Computed values

Crystal	System	Method	Remark	Adsorption Gibbs free energy ΔG$_{ads}$(T, p) at T = 200 °C and p = 10 Pa, harmonic approximation [eV]	Adsorption Gibbs free energy ΔG$_{ads}$(T, p) at T = 300 °C and p = 10 Pa, harmonic approximation [eV]	Adsorption Gibbs free energy ΔG$_{ads}$(T, p) at T = 400 °C and p = 10 Pa, harmonic approximation [eV]
HCN adsorbed on the Si-terminated (112) surface of tetragonal MoSi$_{2}$	-	RPBE//rev-vdW-DF2	the same calculation in rev-vdW-DF2 missed its lab check on binding energies; the surface itself rearranges	0.41	0.68	0.95
Hdmap adsorbed on Cu(111)	Hdmap: 1-dimethylamino-2-propanol	r2SCAN+rVV10//rev-vdW-DF2	the same calculation in rev-vdW-DF2 missed its lab check on binding energies	0.25	0.51	0.77
Mo(321) with adsorbed CH$_{2}$NH	-	RPBE//rev-vdW-DF2	the same calculation in rev-vdW-DF2 missed its lab check on binding energies	-0.57	-0.30	-0.03
(CH$_{3}$)$_{3}$CNH$_{2}$* on Si-terminated TaSi$_{2}$(10$\bar{1}$2)	-	rev-vdW-DF2	this method missed its lab check on binding energies	0.18	0.44	0.70
Rh(111) with adsorbed AlF$_{3}$	-	rev-vdW-DF2	this method missed its lab check on binding energies	-0.07	0.17	0.40
Al(CH3CH(CH2)CH3)2F adsorbed on Al/Co-terminated CoAl(110)	-	optB88-vdW//rev-vdW-DF2	the same calculation in rev-vdW-DF2 missed its lab check on binding energies; some starts fell apart, so it may be short-lived	-0.63	-0.31	0.00
adsorbed SiH$_{3}$CH$_{2}$CHCH$_{2}$ on the Ni-terminated (100) surface of δ-Ni$_{2}$Si (axis convention b < a < c)	-	r2SCAN+rVV10//rev-vdW-DF2	the same calculation in rev-vdW-DF2 missed its lab check on binding energies	-1.72	-1.42	-1.12
BH$_{2}$N(C(CH$_{3}$)(NCH$_{3}$))(CH$_{3}$) adsorbate on the Ru(0001) slab	-	r2SCAN+rVV10//rev-vdW-DF2	the same calculation in rev-vdW-DF2 missed its lab check on binding energies	-2.44	-2.10	-1.77
Al(CH3CH(CH2)CH3)2(Me-amd) adsorbed on Al-terminated RuAl(100)	Me-amd: N,N'-dimethylacetamidinate	r2SCAN+rVV10//rev-vdW-DF2	the same calculation in rev-vdW-DF2 missed its lab check on binding energies	-0.24	0.12	0.46
CH$_{3}$I on Al/Sc-terminated Al$_{3}$Sc(111)	-	rev-vdW-DF2	this method missed its lab check on binding energies	0.33	0.54	0.76
Mo$_{2}$N(001) slab (β phase, Mo/N termination) with MoOBr$_{2}$ adsorbed	-	optB88-vdW//rev-vdW-DF2	the same calculation in rev-vdW-DF2 missed its lab check on binding energies; some starts fell apart, so it may be short-lived	-3.31	-3.01	-2.71
CH3I adsorbed on Al/Rh-terminated RhAl(110)	-	optB88-vdW//rev-vdW-DF2	the same calculation in rev-vdW-DF2 missed its lab check on binding energies	0.22	0.44	0.66
NO on Co/Si-terminated CoSi(100)	-	optB88-vdW//rev-vdW-DF2	the same calculation in rev-vdW-DF2 missed its lab check on binding energies	-1.28	-1.04	-0.81
CH$_{3}$C(CH$_{2}$)CH$_{3}$ on Al/Ni-terminated NiAl(110)	-	optB88-vdW//rev-vdW-DF2	the same calculation in rev-vdW-DF2 missed its lab check on binding energies	0.58	0.81	1.03
Al(CH3CH(CH2)CH3)I2 adsorbed on Al-terminated Al3Ti(110)	-	rev-vdW-DF2	this method missed its lab check on binding energies; an adsorbate has partly split; some starts fell apart, so it may be short-lived	-0.73	-0.44	-0.16
HCl adsorbed on the Si-terminated (112) surface of tetragonal WSi$_{2}$	-	optB88-vdW//rev-vdW-DF2	the same calculation in rev-vdW-DF2 missed its lab check on binding energies	0.66	0.86	1.05
CH$_{3}$OH* on Si-terminated Mo$_{3}$Si(110)	-	r2SCAN+rVV10//rev-vdW-DF2	the same calculation in rev-vdW-DF2 missed its lab check on binding energies	0.38	0.62	0.86
BCl3 adsorbed on Ni(111)	-	r2SCAN+rVV10//rev-vdW-DF2	the same calculation in rev-vdW-DF2 missed its lab check on binding energies	-0.34	-0.10	0.13
SiCl3N(CH3)2 adsorbed on Si-terminated ZrSi2(021) (axes c < a < b)	-	r2SCAN+rVV10//rev-vdW-DF2	the same calculation in rev-vdW-DF2 missed its lab check on binding energies	0.66	0.92	1.19
NbI$_{4}$* on Si-terminated NbSi$_{2}$(10$\bar{1}$2)	-	r2SCAN+rVV10//rev-vdW-DF2	the same calculation in rev-vdW-DF2 missed its lab check on binding energies; the surface itself rearranges	-2.92	-2.62	-2.33
O2 adsorbed on Si-terminated C49-TiSi2(021) (axes a < c < b)	-	optB88-vdW//rev-vdW-DF2	the same calculation in rev-vdW-DF2 missed its lab check on binding energies; some starts fell apart, so it may be short-lived	-1.67	-1.43	-1.19
HfI3 adsorbed on Si-terminated HfSi(210) (axes b < c < a)	-	rev-vdW-DF2	this method missed its lab check on binding energies	-3.01	-2.73	-2.44
Co(0001) with adsorbed CHCNH$_{2}$	-	rev-vdW-DF2	this method missed its lab check on binding energies	-1.81	-1.54	-1.27
Ir(111) with adsorbed AlF	-	rev-vdW-DF2	this method missed its lab check on binding energies	-2.21	-1.98	-1.74
SiCl$_{2}$I$_{2}$ adsorbate on PtSi(011) with Si termination, indexed with axes b < a < c	-	rev-vdW-DF2	this method missed its lab check on binding energies; a pose with a barely broken bond is lower; some starts fell apart, so it may be short-lived	0.75	1.02	1.28
SiH$_{3}$N(C(CH$_{3}$)(NCH$_{3}$))(CH$_{3}$) on the NiSi(111) surface terminated by both Ni and Si	-	optB88-vdW//rev-vdW-DF2	the same calculation in rev-vdW-DF2 missed its lab check on binding energies; some starts fell apart, so it may be short-lived	-0.60	-0.25	0.10
PH$_{3}$ adsorbed on Si-terminated MnP-type RhSi(011) (axes b < a < c)	-	r2SCAN+rVV10//rev-vdW-DF2	the same calculation in rev-vdW-DF2 missed its lab check on binding energies	-0.03	0.21	0.44
Pt(111) with adsorbed CH$_{4}$	-	optB88-vdW//rev-vdW-DF2	the same calculation in rev-vdW-DF2 missed its lab check on binding energies	0.63	0.78	0.94
PF$_{3}$* on Si-terminated NiSi$_{2}$(111)	-	rev-vdW-DF2	this method missed its lab check on binding energies	0.84	1.06	1.28
NO* on Si-terminated Mo$_{5}$Si$_{3}$(110)	-	optB88-vdW//rev-vdW-DF2	the same calculation in rev-vdW-DF2 missed its lab check on binding energies	-1.55	-1.29	-1.03
AlH2(acac) adsorbed on Al/Ir-terminated IrAl(110)	acac: acetylacetonate	RPBE//rev-vdW-DF2	the same calculation in rev-vdW-DF2 missed its lab check on binding energies; a bond is so stretched that an adsorbate may be little more than its pieces	-1.41	-1.14	-0.86
CO adsorbed on the Al-terminated (110) surface of γ-TiAl	-	RPBE//rev-vdW-DF2	the same calculation in rev-vdW-DF2 missed its lab check on binding energies	0.31	0.55	0.80